Calculated properties

compound, symmetry, system, method, remark, result
monoclinic (P21/c) HfO2 with Zr on 25% of the cation sites, -, "stress-free, one quasi-random Hf24Zr8O64 cell", r2SCAN+rVV10, not checked against measurements, energy relative to the polar Pca21 phase -41.4 meV per formula unit
an adlayer of PF3 on Rh(211), -, 1.07 nm² cell, r2SCAN+rVV10//rev-vdW-DF2, the slab's lower magnetic state isn't used, mean adsorption energy per adsorbate (negative if bound) (6.6 per nm²) -1.89 eV
gas-phase reaction ZnCl(OCH2CF3) → ZnCl + OCH2CF3, -, -, a collision-limit estimate on r2SCAN-D4//PBE0-D3(BJ), not checked against measurements, log10 of an upper bound on the high-pressure rate constant in s⁻¹ (200 °C) -19.4; log10 of an upper bound on the high-pressure rate constant in s⁻¹ (300 °C) -12.7; log10 of an upper bound on the high-pressure rate constant in s⁻¹ (400 °C) -8.0
free-standing (-111) slab of monoclinic (P21/c) ZrO2 with 5 cation layers, -, 1 O adsorbed as peroxide per 44 Å² cell on each surface, r2SCAN+rVV10, not checked against measurements, surface stress along the cell's 6.76 Å edge (positive if tensile) 2.11 N/m; surface stress perpendicular to the cell's 6.76 Å edge (positive if tensile) 0.61 N/m; magnitude of the shear surface stress along the cell's 6.76 Å edge 0.95 N/m
amorphous InGaZnO4 with a low mass density of 5.53 g cm⁻³, -, "In atom (bonded to 5 O; to 6 O without the defect; 2.45 Å from the defect) at an O vacancy holding one H (charge +1; as H on metal; the missing O was bonded to 3 In and 1 Ga; nearest metals Ga at 1.9 Å, In at 2.5 Å, In at 2.5 Å, In at 2.6 Å and Ga at 3.3 Å)", DFT-r2SCAN, "such values missed their lab check, which had only other elements; a learned potential made the glass", quadrupole coupling C_Q of ¹¹⁵In 421 MHz; field-gradient asymmetry η 0.30
bare platinum(111), -, "reaction hexyne → C6H9* + H* (by C-H scission; hexyne = 3-hexyne), 1.07 nm² supercell", rev-vdW-DF2//r2SCAN+rVV10, not checked against measurements; its electronic state is in doubt, "reaction energy (from the separated reactants to the adsorbed products, with the surface annealed) -2.77 eV"
baddeleyite-type HfO2, -, "Re dopant on a Hf site, total magnetic moment 0 μB for q = +3 and 1 μB for q = +2", DFT-HSE06, "the host also self-traps holes; such barriers missed their lab check, and real ones can be far lower", classical capture barrier from the configuration-coordinate curves (hole capture at charge +2) 0.04 eV; Marcus capture barrier (hole capture at charge +2) 0.03 eV
"amorphous WO3 with an OH density of 4.1 nm⁻², as a model of native W oxide", -, "reaction [C2H3O2]* + HfCl4 → Cl* + [C2H3O2]HfCl3 at a full inhibitor layer of acetic acid (bound by AcOH + OH* → C2H3O2* + H2O; 3.4 per nm²), cell footprint 1.46 nm², gas pressure set to 10 Pa", transition-state theory on HSE06-D3(BJ)//r2SCAN+rVV10, not checked against measurements; an unconfirmed saddle; one patch of a glass that a learned potential made; with estimated vibrations, log10 of the rate constant of the reaction from the adsorbed state in s⁻¹ (250 °C) -8.6
the gas-phase dissociative ionization e⁻ + CuH(hfac) → Cu(hfac)⁺ + H + 2 e⁻, -, hfac: hexafluoroacetylacetonato, PBE0-D3(BJ)//ωB97X-D3(BJ), not checked against measurements, thermochemical threshold energy at 0 K 10.43 eV
Mo(OH)2⁺ + O + 2e⁻ channel in electron ionization of gaseous MoO(OH)2, -, -, ωB97M-V//ωB97X-D3(BJ), not checked against measurements; a ground state's spin is unsure, thermochemical threshold energy at 0 K 13.69 eV
a-Al2O3 with an OH site density of 7.2 sites/nm², -, "bis(cyclopentadienyl)dihydridomolybdenum adsorbed on a full inhibitor layer of (dimethylamino)trimethylsilane (bound by SiMe3(NMe2) + H* → SiC3H9* + C2H7N; 2.7 per nm²), cell footprint 1.11 nm², gas pressure set to 10 Pa", transition-state theory on ωB97M-V//r2SCAN+rVV10, not checked against measurements; one patch of a glass that a learned potential made; the slab has a lower form; with estimated vibrations, "log10 of the equilibrium fractional coverage by the intact molecule, ignoring reactions (250 °C) -6.6"
HfSiO4, I4_1/amd, "H interstitial defect next to an O monovacancy, charge -2, spin 1/2, about C1 symmetry, nucleus: Si with 3 O at 1.70 to 1.72 Å, 2.7 Å from the atom with the most spin", r2SCAN on HSE06 geometries, the isotropic part lacks core polarization, isotropic ²⁹Si hyperfine coupling a 49.1 MHz; axial ²⁹Si hyperfine coupling b (A∥ = a + 2b) -7.47 MHz